Computed values

Calculations on the reaction Hf(NO3)4 → Hf(NO3)3* + NO3* at a full inhibitor layer of acetic acid (bound by AcOH + OH* → C2H3O2* + H2O; 6.7 per nm²) on a-HfO<sub>2</sub> with a surface OH coverage of 6.7 per nm² (1.19 nm² surface unit cell, gas-phase pressure of 10 Pa) with transition-state theory on ωB97M-V//r2SCAN+rVV10 (remark: not checked against measurements; a higher saddle may lie on the way; a surface atom is drawn up, over an unknown barrier; no saddle was found; one patch of a glass that a learned potential made; the product can fall back, so it assumes a further step that takes 1 s; the products lie above the transition state; with estimated vibrations) yield a log10(net TOF / s⁻¹) at 150 °C, without competing reactions of -26.7, a log10(net TOF / s⁻¹) at 250 °C, without competing reactions of -21.7 and a log10(net TOF / s⁻¹) at 350 °C, without competing reactions of -20.1.
With rev-vdW-DF2//r2SCAN+rVV10, we obtain for the reaction Y(MeCp)3 → C18H20Y* + H* (by C-H scission, on the surface's metal atoms; Y(MeCp)3 = tris(methylcyclopentadienyl)yttrium) on clean (100)-oriented TiN surface (A = 1.16 nm² per cell) (remark: r2SCAN+rVV10 missed its lab check on barriers) an activation energy from the adsorbed state of 1.17 eV and an energy of the transition state with respect to the separated reactants of 0.25 eV.
Calculations on MoCl5 adsorbed on a full inhibitor layer of benzoic acid (bound by PhCOOH + OH* → C7H5O2* + H2O; 3.4 per nm²) on a-SiO<sub>2</sub> with a surface OH coverage of 4.1 per nm² (1.45 nm² surface unit cell, gas-phase pressure of 10 Pa) with transition-state theory on HSE06-D3(BJ)//r2SCAN+rVV10 (remark: not checked against measurements; one patch of a glass that a learned potential made; the slab has a lower form; with estimated vibrations) yield a log10 of the equilibrium fractional coverage of the molecular (non-dissociated) precursor state at 400 °C, ignoring its reactions of -7.3.
Calculations on the reaction Ru(EtCp)2 → C14H17Ru* + H* (by C-H scission; Ru(EtCp)2 = bis(ethylcyclopentadienyl)ruthenium) at a full inhibitor layer of (dimethylamino)trimethylsilane (bound by SiMe3(NMe2) → SiC5H14N* + ½ H2; 1.9 per nm²), less one molecule per cell, on pristine Cu(110) (A = 1.08 nm² per cell) with r2SCAN+rVV10 (remark: not checked against measurements) yield an energy of the transition state with respect to the separated reactants of -0.25 eV, an activation energy from the adsorbed state of 1.17 eV, an increase in TS energy caused by the inhibitor, relative to the uninhibited surface, each at its best site of 0.19 eV and a reaction energy from the separated reactants to the adsorbed products of -1.44 eV.
Calculations on bis(cyclopentadienyl)ruthenium adsorbed on (2×1) oxygen-covered W(110) surface (½ ML in threefold sites) (1.13 nm² surface unit cell, gas-phase pressure of 10 Pa) with transition-state theory on rev-vdW-DF2//r2SCAN+rVV10 (remark: not checked against measurements) yield a log10 of the equilibrium fractional coverage of the molecular (non-dissociated) precursor state at 250 °C, ignoring its reactions of -7.0.
With rev-vdW-DF2//r2SCAN+rVV10, we obtain for the reaction MoO2Cl2 → MoO2Cl* + Cl* at a full inhibitor layer of aniline (bound by aniline → C6H6N* + ½ H2; 3.3 per nm²) on pristine Ru(10-10) (A = 0.92 nm² per cell) (remark: not checked against measurements; an unconfirmed saddle; its electronic state is in doubt; r2SCAN+rVV10's magnetism here may be an artefact; the inhibitors move aside, over an unknown barrier) an energy of the transition state with respect to the separated reactants of -0.08 eV and an activation energy from the adsorbed state of 0.92 eV.
Calculations on the reaction [C6H6N]* + HfCl4 → Cl* + [C6H6N]HfCl3 at a full inhibitor layer of aniline (bound by aniline → C6H6N* + H*; 2.7 per nm²) on bare amorphous Al2O3 (1.11 nm² cell, gas at 10 Pa) with transition-state theory on r2SCAN+rVV10 (remark: not checked against measurements; from a constrained structure, not a true saddle; one patch of a glass that a learned potential made; the products lie above the transition state; with estimated vibrations) yield a log10(net TOF / s⁻¹) at 150 °C, without competing reactions of 1.8, a log10(net TOF / s⁻¹) at 250 °C, without competing reactions of 2.5 and a log10(net TOF / s⁻¹) at 350 °C, without competing reactions of 2.3.